First-principles data

crystal & symmetry & theory & result \\
\hline
NaZn2InTe4 & I-42m & r2SCAN+rVV10 & total (electronic + ionic) dielectric constant 9.9 \\
Zr$_5$SiSb$_3$ & P6$_3$/mcm, hexagonal & r²SCAN & volumetric mass density 7.47 g/cm^3; E$_{compound}$ − E$_{competing}$ phases -19 meV per atom; atomization energy per atom 5.42 eV atom⁻¹; DOS at E$_F$ 0.42 per eV per atom \\
CsNbMoN$_4$ & P31c, trigonal & r²SCAN & volumetric mass density 4.22 g/cm^3; E$_{compound}$ − E$_{competing}$ phases 33 meV per atom; atomization energy per atom 5.29 eV atom⁻¹ \\
Cs2S2O3·H2O & C2/m & r2SCAN+rVV10 & volumetric mass density 3.72 g/cm^3; E$_{compound}$ − E$_{competing}$ phases 25 meV per atom; atomization energy per atom 3.92 eV atom⁻¹ \\
TlBC$_4$N$_4$ & I-4m2, tetragonal & HSE06 & calculated minimum direct band gap 6.59 eV \\
Rb$_2$PtS$_2$ & Immm, orthorhombic & r2SCAN+rVV10 & net spin moment 0.00 μB/atom \\
ordered Ba$_{0.5}$Ca$_{0.5}$As & P-62m, hexagonal & r2SCAN+rVV10 & E$_f$ -1.26 eV atom⁻¹ \\
Ni$_6$SiTe$_2$ & I4mm, tetragonal & r²SCAN & mean atomic volume 14.1 A^3/atom \\